| crystal | case | method | remark | energy of the pre-reaction complex relative to the gas-phase molecule and the bare glass [eV] |
|---|---|---|---|---|
| amorphous SiO_x (x = 1.5) in a supercell of composition Si44O66 | reaction Si-Si + H2 → Si-H + H-Si of one molecule with one Si-Si bond, one bond chosen as typical (2.34 Å), attacked Si coordinated by 2 O and 2 Si, leaving Si by 4 Si, angles to the bond 96°, 97°, 104° | PBE0-D3(BJ) on r2SCAN+rVV10 geometries | not checked against measurements; the glass is a bond-switching model | 0.27 |
| ZrO2 glass | reaction Zr-O + H2S → Zr-SH + H-O of one molecule with one Zr-O bond, scissile bond of 1.96 Å chosen to give a low-energy product, attacked Zr center 6-fold coordinated by O, departing O 2-fold by Zr with a bond angle of 146° | r2SCAN on r2SCAN+rVV10 geometries | not checked against measurements; a learned potential made the glass; other bonds change too; the search is unsure in glasses with a metal | 1.28 |
| amorphous GeS2 | reaction S-S + HBr → S-Br + H-S of one molecule with one S-S bond, at one 2.06 Å bond picked for a low product, with the attacked S bonded to 1 S and 1 Ge, and the leaving S to 1 S and 1 Ge at an angle of 114° to the bond | rev-vdW-DF2 on r2SCAN+rVV10 geometries | not checked against measurements; a learned potential made the glass | -0.52 |
| silicon-rich hydrogenated amorphous silicon nitride (SiN:H) with 13% H (modelled as Si52N56H16) | reaction Si-H + HCl → Si-Cl + H2 of one molecule with one Si-H bond, at one 1.48 Å bond picked for a low transition state, with the attacked Si bonded to 1 H and 3 N, and the leaving H to 1 Si | r2SCAN+rVV10 | not checked against measurements; the glass is a bond-switching model | -0.38 |
| amorphous SiO_x (x = 1.75) in a supercell of composition Si40O70 | reaction Si-O + HCl → Si-Cl + H-O of one molecule with one Si-O bond, for a representative 1.62 Å Si–O bond, attacked Si coordinated by 3 O and 1 Si, leaving O by 2 Si, Si–O–Si angle 156° | PBE0-D3(BJ) on r2SCAN+rVV10 geometries | not checked against measurements; the glass is a bond-switching model | 0.90 |
| As2Se3 glass | reaction As-Se + HF → As-F + H-Se of one molecule with one As-Se bond, one bond chosen as representative, 2.4 Å long, coordination 3 Se at the attacked As and 2 As at the leaving Se, angle at that Se 100° | r2SCAN on r2SCAN+rVV10 geometries | not checked against measurements; a learned potential made the glass | -0.26 |
| Si4O5N2 glass | reaction Si-N + H2 → Si-H + H-N of one molecule with one Si-N bond, one representative bond, length 1.73 Å, reacting Si center with 2 O and 2 N neighbors, departing N with 3 Si at 131° and 131° relative to the bond | r2SCAN+rVV10 | not checked against measurements; a learned potential made the glass | -0.13 |
| sp²-bonded a-BN | reaction B-N + H2S → B-SH + H-N of one molecule with one B-N bond, for one representative 1.46 Å B–N bond, attacked B coordinated by 3 N, leaving N by 3 B, at 121° and 129° to the breaking bond | r2SCAN+rVV10 | not checked against measurements; the glass is a bond-switching model | -0.53 |
| La2Si2O7 glass | reaction La-O + NH3 → La-NH2 + H-O of one molecule with one La-O bond, at a representative 2.68 Å La–O bond, with the attacked La coordinated by 7 O, and the leaving O by 1 Si and 3 La at 88°, 102° and 105° to that bond | r2SCAN on r2SCAN+rVV10 geometries | not checked against measurements; a learned potential made the glass; other bonds change too; the search is unsure in glasses with a metal; includes a lasting rearrangement of the glass | 1.22 |
| amorphous Si-O-C network in which 9% of the atoms are C and none are H (model stoichiometry Si42C10O64) | reaction Si-C + CH3OH → Si-OCH3 + H-C of one molecule with one Si-C bond, Si–C site (1.97 Å, chosen for a low product energy): attacked Si bonded to 3 O, 1 C, leaving C to 4 Si, angles 100°, 110°, 111° relative to the bond | r2SCAN+rVV10 | not checked against measurements; the glass is a bond-switching model; other bonds change too | -0.62 |
| porous low-k organosilicate glass (SiCOH) with two methyl groups per three Si atoms (simulated as Si27C18O45H54) | reaction Si-CH3 + CH3OH → Si-OCH3 + CH4 of one molecule with one Si-CH3 bond, for one representative 1.84 Å Si–C bond, attacked Si coordinated by 3 O and 1 C, leaving C by 3 H and 1 Si, at 109°, 111° and 112° to the breaking bond | rev-vdW-DF2 on r2SCAN+rVV10 geometries | not checked against measurements; the glass is a bond-switching model | -0.51 |
| phosphosilicate glass (PSG) with P:Si = 1:8 (Si32P4O74 model) | reaction Si-O + CH3OH → Si-OCH3 + H-O of one molecule with one Si-O bond, one bond chosen as representative, 1.62 Å long, coordination 4 O at the attacked Si and 2 Si at the leaving O, angle at that O 131° | PBE0-D3(BJ) on r2SCAN+rVV10 geometries | not checked against measurements; the glass is a bond-switching model | -0.21 |
| Al2SiO5 glass | reaction Si-O + HCl → Si-Cl + H-O of one molecule with one Si-O bond, one bond chosen as representative, 1.61 Å long, coordination 4 O at the attacked Si and 2 Si at the leaving O, angle at that O 144° | rev-vdW-DF2 on r2SCAN+rVV10 geometries | not checked against measurements; a learned potential made the glass; other bonds change too; the search is unsure in glasses with a metal; includes a lasting rearrangement of the glass | -0.26 |
| amorphous La2O3 | reaction La-O + NH3 → La-NH2 + H-O of one molecule with one La-O bond, at one 2.55 Å bond picked for a low transition state, with the attacked La bonded to 6 O, and the leaving O to 4 La at angles of 89°, 94° and 122° to the bond | PBE0-D3(BJ) on r2SCAN+rVV10 geometries | not checked against measurements; a learned potential made the glass; other bonds change too; the search is unsure in glasses with a metal | -0.22 |
| amorphous SiO2 with one OH group to six Si (modelled as Si36O75H6) | reaction Si-O + CH3OH → Si-OCH3 + H-O of one molecule with one Si-O bond, at one 1.62 Å bond picked as typical, with the attacked Si bonded to 4 O, and the leaving O to 2 Si at an angle of 128° to the bond | r2SCAN on r2SCAN+rVV10 geometries | not checked against measurements; the glass is a bond-switching model | 0.22 |
| amorphous GeSe | reaction Ge-Ge + H2 → Ge-H + H-Ge of one molecule with one Ge-Ge bond, at one 2.52 Å bond picked as typical, with the attacked Ge bonded to 4 Ge, and the leaving Ge to 2 Se and 2 Ge at angles of 85°, 114° and 120° to the bond | rev-vdW-DF2 on r2SCAN+rVV10 geometries | not checked against measurements; a learned potential made the glass | 0.21 |